Simulation summary

cluster of 5 Cu atoms on the 2×1-reconstructed Si(100) surface with one Cl adsorbed on each dimer atom by r²SCAN+rVV10 (remark: this method missed its lab check; reactions weren't searched for, so a lower one may exist) → energy of the configuration with broken surface bonds relative to the lowest-energy intact one -0.78 eV
a-InGaZnO4 (low density, 5.53 g/cc), H atom (neighbours Ga at 1.69 Å (which has 4 O), In at 1.99 Å (5 O); nearest O at 2.45 and 2.51 Å) at an O vacancy holding one H (charge -1; as H on metal; the missing O was bonded to 3 In and 1 Ga; nearest metals Ga at 2.0 Å, In at 2.2 Å, In at 2.3 Å, In at 2.7 Å and In at 3.0 Å) by HSE06 on r²SCAN geometries (remark: such values missed their lab check, which had only other elements; a learned potential made the glass; metals trap two of the electrons, and in HSE06 such forms are almost never as stable as charge +1) → ²H quadrupolar coupling constant (C_Q) 0.044 MHz, asymmetry parameter η of the electric field gradient tensor 0.72
single Cu adatom at an Co-substituted B-type step of Cu(111), with every second edge atom replaced by Co by transition-state theory on r²SCAN+rVV10 with PBEsol's prefactor (remark: this method missed its lab check on barriers; the added element's arrangement is assumed) → hopping rate per path along the step edge, at its foot, at 25 °C 330000 s⁻¹, hopping rate per path along the step edge, at its foot, at 100 °C 7.9e+06 s⁻¹, hopping rate per path along the step edge, at its foot, at 250 °C 2.9e+08 s⁻¹, hopping rate per path along the step edge, at its foot, at 400 °C 2.2e+09 s⁻¹
gaseous cyclo[C(CH2CH3)CH2CH2CH2CH2CH] by PBE0-D3(BJ) → nearest-neighbor C-H distance 1.080 Å, d_max(C-H) 1.10 Å, shortest C-C distance 1.330 Å, longest C-C bond length 1.52 Å
Si-O bond-breaking reaction in wet etching of borosilicate glass (modeled as a Si(OH)3-OB(OH)2 cluster) by aqueous H3PO4, 3 additional explicit water molecules, 1 M etchant, associative mechanism by ωB97M-V/C-PCM//B3LYP-D4 (remark: this method missed its lab check) → Gibbs free energy of the reactant complex relative to the separated reactants at 25 °C 1.1 kJ/mol, ΔG‡(TS1) vs. separated reactants (Si–O formation, 25 °C) 34.1 kJ/mol, Gibbs free energy change for forming the intermediate adduct from the separated reactants at 25 °C 30.2 kJ/mol, G_rel of transition state 2 (H transfer and Si–O bond rupture, 25 °C, zero at the isolated reactants) 56.3 kJ/mol, relative Gibbs energy of the post-reaction complex (25 °C, separated reactants as zero) 23.2 kJ/mol
dehydrated a-SiO2 (1.4 free OH nm⁻², strained and exposed Si), reaction SiCl4 → SiCl3* + Cl*, A = 1.45 nm², P = 10 Pa by transition-state theory on optB88-vdW//r²SCAN+rVV10 (remark: r2SCAN+rVV10 missed its lab check on sticking probabilities; one patch of a glass that a learned potential made; the slab has a lower form; with estimated vibrations) → lg(r_net / s⁻¹) per site, competing pathways excluded, T = 150 °C -5.2, lg(r_net / s⁻¹) per site, competing pathways excluded, T = 250 °C -4.3, lg(r_net / s⁻¹) per site, competing pathways excluded, T = 350 °C -3.6, lg(r_net / s⁻¹) per site, competing pathways excluded, T = 450 °C -3.1
yttrium cobalt silicide (YCo2Si2) (I4/mmm, no. 139), single-crystalline, (111) top surface, in-plane current with I ⟂ [1-10], specularity parameter p = 0 at all surfaces by r²SCAN + a Boltzmann size-effect model (remark: not checked against measurements; its bulk resistivity comes from a calculation that missed its lab check) → electrical resistivity as a 5 nm thin film at 295 K 17.4 micro-ohm cm, electrical resistivity as a 10 nm thin film at 295 K 13.0 micro-ohm cm, electrical resistivity as a 20 nm thin film at 295 K 10.7 micro-ohm cm
β-Si3N4(0001) termination carrying 6.0 NH2 + 6.0 NH per nm², C atom (bonded to O and 2 C) of intact adsorbed hexafluoroacetylacetone (enol), adsorbed at a surface density of 0.67 × 10¹⁴ per cm² by HSE06 ΔSCF on r²SCAN+rVV10 geometries (remark: not checked against measurements; at best metastable, as a reacted form is lower) → C 1s core-level shift vs. gas-phase hexafluoroacetylacetone (reference C bonded to O and 2 C, 1.23, 1.43 and 1.54 Å from its non-H neighbours) -4.39 eV
non-crystalline HfO2 with 6.7 surface OH groups per square nanometer, reaction O-H* + HfI4 → O-HfI3* + HI at a full inhibitor layer of butanethiol (bound by BuSH + OH* → C4H9S* + H2O; 3.3 per nm²), 1.19 nm² surface unit cell by rev-vdW-DF2//r²SCAN+rVV10 (remark: not checked against measurements; one patch of a glass that a learned potential made) → apparent activation energy relative to the separated reactants 0.43 eV, activation barrier from the adsorbed state 1.39 eV, change in transition-state energy on inhibition, inhibited minus uninhibited, most favourable site on each surface 2.16 eV, ΔE_rxn (separated reactants → adsorbed products) 0.22 eV, overall reaction energy, separated reactants to separated products 0.34 eV
hydrogen interstitial close to the amorphous HfO2/amorphous InGa3Zn2O8 interface, host a-InGa3Zn2O8, depth from interface 1: 1.1 Å, bonded neighbors: 1 O at q = +1, 2 Zn at q = -1 by HSE06 hybrid DFT (remark: one site in one model) → total spin magnetic moment (q = -1) 0.00 μB, d(H–Zn), shortest bond of the H atom, q = -1 1.725 Å, intrinsic atomic orbital (IAO) partial charge of H in charge state -1 -0.53 e
gas-phase dissociative ionization e⁻ + SiCl2(OMe2) → SiCl(OMe2) + Cl⁺ + 2 e⁻ by B2GP-PLYP-D3(BJ)//ωB97X-D3(BJ) (remark: not checked against measurements) → thermochemical threshold at 0 K 17.27 eV
a-SiN:H ([H] = 20 at.%, cell composition Si44N62H26), one HF molecule by rev-vdW-DF2 on r²SCAN+rVV10 geometries (remark: not checked against measurements; the glass is a bond-switching model; for the intact gas, which may also react with the glass) → solution energy E_sol at the lowest-energy site (gas-phase reference, negative = bound, median over 5 simulation cells) -0.71 eV